Calculations on B20 PdAl (r²SCAN geometry) with LAK + Boltzmann transport with a constant mean free path (remark: not checked against measurements) yield a transverse orbital magnetoresistance ratio averaged over three axes for field times mean free path of 100 T nm of 1.7 %, a transverse orbital magnetoresistance ratio averaged over three axes for field times mean free path of 1000 T nm of 63 %, a longitudinal orbital MR (three-axis average, field × mean free path = 100 T nm) of 0.62 % and a longitudinal orbital MR (three-axis average, field × mean free path = 1000 T nm) of 15 %. Calculations on MgNi2Sn (#225) (r²SCAN geometry) with HSE06 + Boltzmann transport with a constant mean free path (remark: not checked against measurements) yield a transverse orbital magnetoresistance ratio averaged over three axes for field times mean free path of 100 T nm of 0.87 %, a transverse orbital magnetoresistance ratio averaged over three axes for field times mean free path of 1000 T nm of 18 %, a longitudinal orbital MR (three-axis average, field × mean free path = 100 T nm) of 0.14 % and a longitudinal orbital MR (three-axis average, field × mean free path = 1000 T nm) of 6.4 %. With HSE06 + Boltzmann transport with a constant mean free path, we obtain for Rh2Si (#62) (relaxed using the r2SCAN functional, b the shortest axis and c the longest) (remark: not checked against measurements) a transverse orbital magnetoresistance ratio averaged over three axes for field times mean free path of 100 T nm of 2.9 %, a transverse orbital magnetoresistance ratio averaged over three axes for field times mean free path of 1000 T nm of 67 %, a longitudinal orbital MR (three-axis average, field × mean free path = 100 T nm) of 1.3 % and a longitudinal orbital MR (three-axis average, field × mean free path = 1000 T nm) of 22 %. With PBEsol + Boltzmann transport with a constant mean free path, we obtain for Ir3Si (#140) (r²SCAN geometry) (remark: not checked against measurements) a transverse orbital magnetoresistance ratio averaged over three axes for field times mean free path of 100 T nm of 2.1 %, a transverse orbital magnetoresistance ratio averaged over three axes for field times mean free path of 1000 T nm of 51 %, a longitudinal orbital MR (three-axis average, field × mean free path = 100 T nm) of 0.81 % and a longitudinal orbital MR (three-axis average, field × mean free path = 1000 T nm) of 18 %. With r²SCAN+SOC + Boltzmann transport with a constant mean free path, we obtain for PbPt2O4 (#2) (structure optimized with r2SCAN, axes chosen so that c > b > a) (remark: not checked against measurements) a transverse orbital magnetoresistance ratio averaged over three axes for field times mean free path of 100 T nm of 1.3 %, a transverse orbital magnetoresistance ratio averaged over three axes for field times mean free path of 1000 T nm of 40 %, a longitudinal orbital MR (three-axis average, field × mean free path = 100 T nm) of 0.53 % and a longitudinal orbital MR (three-axis average, field × mean free path = 1000 T nm) of 16 %. With r²SCAN + Boltzmann transport with a constant mean free path, we obtain for LaPd2In (P63/mmc) (r2SCAN structure) (remark: not checked against measurements) a transverse orbital magnetoresistance ratio averaged over three axes for field times mean free path of 100 T nm of 2.5 %, a transverse orbital magnetoresistance ratio averaged over three axes for field times mean free path of 1000 T nm of 43 %, a longitudinal orbital MR (three-axis average, field × mean free path = 100 T nm) of 1.5 % and a longitudinal orbital MR (three-axis average, field × mean free path = 1000 T nm) of 18 %. With LAK + Boltzmann transport with a constant mean free path, we obtain for hcp Ru (P63/mmc) (r2SCAN structure) (remark: not checked against measurements) a transverse orbital magnetoresistance ratio averaged over three axes for field times mean free path of 100 T nm of 0.45 %, a transverse orbital magnetoresistance ratio averaged over three axes for field times mean free path of 1000 T nm of 15 %, a longitudinal orbital MR (three-axis average, field × mean free path = 100 T nm) of 0.10 % and a longitudinal orbital MR (three-axis average, field × mean free path = 1000 T nm) of 3.0 %. With PBEsol + Boltzmann transport with a constant mean free path, we obtain for YRhGe (#62) (relaxed using the r2SCAN functional, b the shortest axis and c the longest) (remark: not checked against measurements) a transverse orbital magnetoresistance ratio averaged over three axes for field times mean free path of 100 T nm of 0.75 %, a transverse orbital magnetoresistance ratio averaged over three axes for field times mean free path of 1000 T nm of 23 %, a longitudinal orbital MR (three-axis average, field × mean free path = 100 T nm) of 0.40 % and a longitudinal orbital MR (three-axis average, field × mean free path = 1000 T nm) of 12 %. With HSE06 + Boltzmann transport with a constant mean free path, we obtain for LaOs4Sb12 (#204) (r²SCAN geometry) (remark: not checked against measurements) a transverse orbital magnetoresistance ratio averaged over three axes for field times mean free path of 100 T nm of 2.5 %, a transverse orbital magnetoresistance ratio averaged over three axes for field times mean free path of 1000 T nm of 58 %, a longitudinal orbital MR (three-axis average, field × mean free path = 100 T nm) of 1.3 % and a longitudinal orbital MR (three-axis average, field × mean free path = 1000 T nm) of 24 %. Calculations on Sr2Nb5O9 (#123) (r²SCAN geometry) with r²SCAN+SOC + Boltzmann transport with a constant mean free path (remark: not checked against measurements) yield a transverse orbital magnetoresistance ratio averaged over three axes for field times mean free path of 100 T nm of 0.74 %, a transverse orbital magnetoresistance ratio averaged over three axes for field times mean free path of 1000 T nm of 48 %, a longitudinal orbital MR (three-axis average, field × mean free path = 100 T nm) of 0.066 % and a longitudinal orbital MR (three-axis average, field × mean free path = 1000 T nm) of 0.77 %. With r²SCAN + Boltzmann transport with a constant mean free path, we obtain for SrCu2Si2 (#139) (r²SCAN geometry) (remark: not checked against measurements) a transverse orbital magnetoresistance ratio averaged over three axes for field times mean free path of 100 T nm of 0.47 %, a transverse orbital magnetoresistance ratio averaged over three axes for field times mean free path of 1000 T nm of 19 %, a longitudinal orbital MR (three-axis average, field × mean free path = 100 T nm) of 0.18 % and a longitudinal orbital MR (three-axis average, field × mean free path = 1000 T nm) of 8.2 %. Calculations on Li2In (#63) (r²SCAN geometry, c < a < b setting) with r²SCAN + Boltzmann transport with a constant mean free path (remark: not checked against measurements) yield a transverse orbital magnetoresistance ratio averaged over three axes for field times mean free path of 100 T nm of 1.8 %, a transverse orbital magnetoresistance ratio averaged over three axes for field times mean free path of 1000 T nm of 35 %, a longitudinal orbital MR (three-axis average, field × mean free path = 100 T nm) of 0.46 % and a longitudinal orbital MR (three-axis average, field × mean free path = 1000 T nm) of 11 %. Calculations on NbBe2 (Fd-3m) (r2SCAN structure) with LAK + Boltzmann transport with a constant mean free path (remark: not checked against measurements) yield a transverse orbital magnetoresistance ratio averaged over three axes for field times mean free path of 100 T nm of 1.4 %, a transverse orbital magnetoresistance ratio averaged over three axes for field times mean free path of 1000 T nm of 54 %, a longitudinal orbital MR (three-axis average, field × mean free path = 100 T nm) of 0.90 % and a longitudinal orbital MR (three-axis average, field × mean free path = 1000 T nm) of 20 %. With r²SCAN+SOC + Boltzmann transport with a constant mean free path, we obtain for MgRuSn4 (#140) (r²SCAN geometry) (remark: not checked against measurements) a transverse orbital magnetoresistance ratio averaged over three axes for field times mean free path of 100 T nm of 4.5 %, a transverse orbital magnetoresistance ratio averaged over three axes for field times mean free path of 1000 T nm of 130 %, a longitudinal orbital MR (three-axis average, field × mean free path = 100 T nm) of 1.6 % and a longitudinal orbital MR (three-axis average, field × mean free path = 1000 T nm) of 21 %. With HSE06 + Boltzmann transport with a constant mean free path, we obtain for ZrRuP (Pnma) (r2SCAN structure, axes b < a < c) (remark: not checked against measurements) a transverse orbital magnetoresistance ratio averaged over three axes for field times mean free path of 100 T nm of 0.68 %, a transverse orbital magnetoresistance ratio averaged over three axes for field times mean free path of 1000 T nm of 29 %, a longitudinal orbital MR (three-axis average, field × mean free path = 100 T nm) of 0.48 % and a longitudinal orbital MR (three-axis average, field × mean free path = 1000 T nm) of 18 %. With r²SCAN+SOC + Boltzmann transport with a constant mean free path, we obtain for Rh3Bi2S2 (#12) (r2SCAN-relaxed structure, c < b < a) (remark: not checked against measurements) a transverse orbital magnetoresistance ratio averaged over three axes for field times mean free path of 100 T nm of 1.4 %, a transverse orbital magnetoresistance ratio averaged over three axes for field times mean free path of 1000 T nm of 55 %, a longitudinal orbital MR (three-axis average, field × mean free path = 100 T nm) of 0.56 % and a longitudinal orbital MR (three-axis average, field × mean free path = 1000 T nm) of 14 %. Calculations on HfGeTe (#129) (r²SCAN geometry) with r²SCAN+SOC + Boltzmann transport with a constant mean free path (remark: not checked against measurements) yield a transverse orbital magnetoresistance ratio averaged over three axes for field times mean free path of 100 T nm of 3.6 %, a transverse orbital magnetoresistance ratio averaged over three axes for field times mean free path of 1000 T nm of 99 %, a longitudinal orbital MR (three-axis average, field × mean free path = 100 T nm) of 2.8 % and a longitudinal orbital MR (three-axis average, field × mean free path = 1000 T nm) of 58 %. With r²SCAN + Boltzmann transport with a constant mean free path, we obtain for 6R-CaGe2 (#166) (r²SCAN geometry) (remark: not checked against measurements) a transverse orbital magnetoresistance ratio averaged over three axes for field times mean free path of 100 T nm of 2.5 %, a transverse orbital magnetoresistance ratio averaged over three axes for field times mean free path of 1000 T nm of 110 %, a longitudinal orbital MR (three-axis average, field × mean free path = 100 T nm) of 0.82 % and a longitudinal orbital MR (three-axis average, field × mean free path = 1000 T nm) of 19 %. With PBEsol + Boltzmann transport with a constant mean free path, we obtain for Sc2Pt (#62) (relaxed using the r2SCAN functional, b the shortest axis and c the longest) (remark: not checked against measurements) a transverse orbital magnetoresistance ratio averaged over three axes for field times mean free path of 100 T nm of 2.5 %, a transverse orbital magnetoresistance ratio averaged over three axes for field times mean free path of 1000 T nm of 56 %, a longitudinal orbital MR (three-axis average, field × mean free path = 100 T nm) of 0.97 % and a longitudinal orbital MR (three-axis average, field × mean free path = 1000 T nm) of 17 %. With HSE06 + Boltzmann transport with a constant mean free path, we obtain for Y2Ni2Sn (#71) (structure optimized with r2SCAN, axes chosen so that c > b > a) (remark: not checked against measurements) a transverse orbital magnetoresistance ratio averaged over three axes for field times mean free path of 100 T nm of 1.8 %, a transverse orbital magnetoresistance ratio averaged over three axes for field times mean free path of 1000 T nm of 54 %, a longitudinal orbital MR (three-axis average, field × mean free path = 100 T nm) of 0.67 % and a longitudinal orbital MR (three-axis average, field × mean free path = 1000 T nm) of 14 %. With HSE06 + Boltzmann transport with a constant mean free path, we obtain for La2NiGa10 (#139) (r²SCAN geometry) (remark: not checked against measurements) a transverse orbital magnetoresistance ratio averaged over three axes for field times mean free path of 100 T nm of 8.7 %, a transverse orbital magnetoresistance ratio averaged over three axes for field times mean free path of 1000 T nm of 200 %, a longitudinal orbital MR (three-axis average, field × mean free path = 100 T nm) of 4.1 % and a longitudinal orbital MR (three-axis average, field × mean free path = 1000 T nm) of 36 %. Calculations on BaPtSb (#187) (r²SCAN geometry) with r²SCAN+SOC + Boltzmann transport with a constant mean free path (remark: not checked against measurements; without dispersion, so weakly bound layers or chains may lie too far apart) yield a transverse orbital magnetoresistance ratio averaged over three axes for field times mean free path of 100 T nm of 0.24 %, a transverse orbital magnetoresistance ratio averaged over three axes for field times mean free path of 1000 T nm of 9.6 %, a longitudinal orbital MR (three-axis average, field × mean free path = 100 T nm) of 0.064 % and a longitudinal orbital MR (three-axis average, field × mean free path = 1000 T nm) of 1.9 %. Calculations on Sc5Ge3 (#193) (r²SCAN geometry) with r²SCAN+SOC + Boltzmann transport with a constant mean free path (remark: not checked against measurements) yield a transverse orbital magnetoresistance ratio averaged over three axes for field times mean free path of 100 T nm of 1.9 %, a transverse orbital magnetoresistance ratio averaged over three axes for field times mean free path of 1000 T nm of 46 %, a longitudinal orbital MR (three-axis average, field × mean free path = 100 T nm) of 0.72 % and a longitudinal orbital MR (three-axis average, field × mean free path = 1000 T nm) of 14 %. With r²SCAN+SOC + Boltzmann transport with a constant mean free path, we obtain for WNiP (#189) (r²SCAN geometry) (remark: not checked against measurements) a transverse orbital magnetoresistance ratio averaged over three axes for field times mean free path of 100 T nm of 1.1 %, a transverse orbital magnetoresistance ratio averaged over three axes for field times mean free path of 1000 T nm of 29 %, a longitudinal orbital MR (three-axis average, field × mean free path = 100 T nm) of 0.40 % and a longitudinal orbital MR (three-axis average, field × mean free path = 1000 T nm) of 8.1 %. With r²SCAN+SOC + Boltzmann transport with a constant mean free path, we obtain for La4RuCd (#216) (r²SCAN geometry) (remark: not checked against measurements) a transverse orbital magnetoresistance ratio averaged over three axes for field times mean free path of 100 T nm of 6.3 %, a transverse orbital magnetoresistance ratio averaged over three axes for field times mean free path of 1000 T nm of 130 %, a longitudinal orbital MR (three-axis average, field × mean free path = 100 T nm) of 3.2 % and a longitudinal orbital MR (three-axis average, field × mean free path = 1000 T nm) of 35 %. With r²SCAN + Boltzmann transport with a constant mean free path, we obtain for ZrPdGe (#62) (relaxed using the r2SCAN functional, b the shortest axis and c the longest) (remark: not checked against measurements; its Fermi surface is small, so slight doping could change this greatly) a transverse orbital magnetoresistance ratio averaged over three axes for field times mean free path of 100 T nm of 5.2 %, a transverse orbital magnetoresistance ratio averaged over three axes for field times mean free path of 1000 T nm of 180 %, a longitudinal orbital MR (three-axis average, field × mean free path = 100 T nm) of 0.88 % and a longitudinal orbital MR (three-axis average, field × mean free path = 1000 T nm) of 15 %. With r²SCAN+SOC + Boltzmann transport with a constant mean free path, we obtain for D019 Mg3Sn (r²SCAN geometry) (remark: not checked against measurements) a transverse orbital magnetoresistance ratio averaged over three axes for field times mean free path of 100 T nm of 2.9 %, a transverse orbital magnetoresistance ratio averaged over three axes for field times mean free path of 1000 T nm of 78 %, a longitudinal orbital MR (three-axis average, field × mean free path = 100 T nm) of 1.3 % and a longitudinal orbital MR (three-axis average, field × mean free path = 1000 T nm) of 22 %. With r²SCAN+SOC + Boltzmann transport with a constant mean free path, we obtain for MgAu2Ga (#194) (r²SCAN geometry) (remark: not checked against measurements) a transverse orbital magnetoresistance ratio averaged over three axes for field times mean free path of 100 T nm of 1.6 %, a transverse orbital magnetoresistance ratio averaged over three axes for field times mean free path of 1000 T nm of 46 %, a longitudinal orbital MR (three-axis average, field × mean free path = 100 T nm) of 0.48 % and a longitudinal orbital MR (three-axis average, field × mean free path = 1000 T nm) of 10 %. With r²SCAN+SOC + Boltzmann transport with a constant mean free path, we obtain for Nb3Be2 (#127) (r²SCAN geometry) (remark: not checked against measurements) a transverse orbital magnetoresistance ratio averaged over three axes for field times mean free path of 100 T nm of 2.9 %, a transverse orbital magnetoresistance ratio averaged over three axes for field times mean free path of 1000 T nm of 50 %, a longitudinal orbital MR (three-axis average, field × mean free path = 100 T nm) of 0.52 % and a longitudinal orbital MR (three-axis average, field × mean free path = 1000 T nm) of 8.1 %. With HSE06 + Boltzmann transport with a constant mean free path, we obtain for Pt3Tl2 (P63/mmc) (r2SCAN structure) (remark: not checked against measurements) a transverse orbital magnetoresistance ratio averaged over three axes for field times mean free path of 100 T nm of 2.5 %, a transverse orbital magnetoresistance ratio averaged over three axes for field times mean free path of 1000 T nm of 94 %, a longitudinal orbital MR (three-axis average, field × mean free path = 100 T nm) of 0.49 % and a longitudinal orbital MR (three-axis average, field × mean free path = 1000 T nm) of 8.5 %. With PBEsol + Boltzmann transport with a constant mean free path, we obtain for YRh3Si2 (Imma) (r2SCAN structure, axes c < a < b) (remark: not checked against measurements) a transverse orbital magnetoresistance ratio averaged over three axes for field times mean free path of 100 T nm of 2.2 %, a transverse orbital magnetoresistance ratio averaged over three axes for field times mean free path of 1000 T nm of 69 %, a longitudinal orbital MR (three-axis average, field × mean free path = 100 T nm) of 0.88 % and a longitudinal orbital MR (three-axis average, field × mean free path = 1000 T nm) of 15 %. With LAK + Boltzmann transport with a constant mean free path, we obtain for SrAu2In2 (#62) (relaxed using the r2SCAN functional, b the shortest axis and c the longest) (remark: not checked against measurements) a transverse orbital magnetoresistance ratio averaged over three axes for field times mean free path of 100 T nm of 5.6 %, a transverse orbital magnetoresistance ratio averaged over three axes for field times mean free path of 1000 T nm of 110 %, a longitudinal orbital MR (three-axis average, field × mean free path = 100 T nm) of 2.6 % and a longitudinal orbital MR (three-axis average, field × mean free path = 1000 T nm) of 34 %.